DFT results

We ran PET-OMAD-S (machine-learned potential) on Pd2AuCu3 (space group #123) and found that its wavenumber of the lowest-lying optical phonon at the Brillouin zone centre (negative if imaginary) is 89.94 cm-1.

When TiPtPd (space group P4/nmm) is calculated with HSE06, the wavenumber of the lowest-lying optical phonon at the Brillouin zone centre (negative if imaginary) is 76.02 cm-1.

When Hf2GaSb3 (space group #115) is calculated with PET-OMAD-S (machine-learned potential), the wavenumber of the lowest-lying optical phonon at the Brillouin zone centre (negative if imaginary) is 72.49 cm-1.

When CsSiO6I (space group #149) is calculated with SevenNet-0 (machine-learned potential), the wavenumber of the lowest-lying optical phonon at the Brillouin zone centre (negative if imaginary) is 47.13 cm-1.

We ran HISS on RbLiH2I4 (space group #23) and found that its wavenumber of the lowest-lying optical phonon at the Brillouin zone centre (negative if imaginary) is -343.2 cm-1.

We ran r2SCAN on ZrPd3Au2 (space group #65) and found that its wavenumber of the lowest-lying optical phonon at the Brillouin zone centre (negative if imaginary) is 81.50 cm-1.

When CrB-type NbB is calculated with HSE06, the wavenumber of the lowest-lying optical phonon at the Brillouin zone centre (negative if imaginary) is 217.1 cm-1.

When Rh3Sn (space group I4/mmm) (-3% biaxial strain in the (100) plane) is calculated with SevenNet-l3i5 (machine-learned potential), the wavenumber of the lowest-lying optical phonon at the Brillouin zone centre (negative if imaginary) is 100.2 cm-1.

We ran PET-MAD-S 1.6 (machine-learned potential) on Sr2Au (space group #58) and found that its wavenumber of the lowest-lying optical phonon at the Brillouin zone centre (negative if imaginary) is 30.21 cm-1.

When YAg2Zn2 (space group #139) (-1.2% (110) biaxial strain) is calculated with PBEsol, the wavenumber of the lowest-lying optical phonon at the Brillouin zone centre (negative if imaginary) is 100.9 cm-1.

When PdCu4 (space group #87) (uniaxial [001] strain of +1.5%) is calculated with PBEsol, the wavenumber of the lowest-lying optical phonon at the Brillouin zone centre (negative if imaginary) is 149.2 cm-1.

We ran MACE-MPA-0 (machine-learned potential) on YFe2SiP (space group #107) and found that its wavenumber of the lowest-lying optical phonon at the Brillouin zone centre (negative if imaginary) is 136.5 cm-1.

When KRbAl2Se4 (space group #6) is calculated with r2SCAN, the wavenumber of the lowest-lying optical phonon at the Brillouin zone centre (negative if imaginary) is 23.61 cm-1, the orientationally averaged electronic relative permittivity ε_r,∞ is 3.398 and the directionally averaged long-wavelength refractive index is 1.843.

We ran PET-OMat-S (machine-learned potential) on CdPtSn2O6 (space group #65) and found that its wavenumber of the lowest-lying optical phonon at the Brillouin zone centre (negative if imaginary) is 61.88 cm-1.

We ran r2SCAN on Ti2N (space group #164) (using the Hf2N cell parameters) and found that its wavenumber of the lowest-lying optical phonon at the Brillouin zone centre (negative if imaginary) is 185.9 cm-1.

We ran PBEsol on TaWGeSi3 (space group #99) (+1.6% (100) biaxial strain) and found that its wavenumber of the lowest-lying optical phonon at the Brillouin zone centre (negative if imaginary) is 131.0 cm-1.